First-principles data

formula  system  functional  remark  result
AbA–CaC–BcB–CaC–AbA-stacked 5-layer MoSe$_{2}$  atomic planes listed from the bottom, A/B/C for anions and a/b/c for cations  DFT (LDA)  not checked against measurements  mean electrostatic potential at layer 2's atoms minus layer 1's (from the bottom) 81.1 mV; mean electrostatic potential at layer 3's atoms minus layer 2's (from the bottom) 65.4 mV; mean electrostatic potential at layer 4's atoms minus layer 3's (from the bottom) -65.4 mV; mean electrostatic potential at layer 5's atoms minus layer 4's (from the bottom) -81.1 mV
AbA–CaC–BcB–CaC–AbA–BcB-stacked 6-layer WSe$_{2}$  atomic planes listed from the bottom, A/B/C for anions and a/b/c for cations  HSE06 on r2SCAN+rVV10 geometries  not checked against measurements  mean electrostatic potential at layer 2's atoms minus layer 1's (from the bottom) 53.0 mV; mean electrostatic potential at layer 3's atoms minus layer 2's (from the bottom) 46.1 mV; mean electrostatic potential at layer 4's atoms minus layer 3's (from the bottom) -45.9 mV; mean electrostatic potential at layer 5's atoms minus layer 4's (from the bottom) -46.9 mV; mean electrostatic potential at layer 6's atoms minus layer 5's (from the bottom) -52.8 mV
a 6-layer stack of WS2 in AbA BcB AbA BcB CaC BcB stacking  sites lettered from the bottom, anions in capitals  rev-vdW-DF2  not checked against measurements  mean electrostatic potential at layer 2's atoms minus layer 1's (from the bottom) -51.4 mV; mean electrostatic potential at layer 3's atoms minus layer 2's (from the bottom) 59.9 mV; mean electrostatic potential at layer 4's atoms minus layer 3's (from the bottom) -60.7 mV; mean electrostatic potential at layer 5's atoms minus layer 4's (from the bottom) -60.3 mV; mean electrostatic potential at layer 6's atoms minus layer 5's (from the bottom) 51.4 mV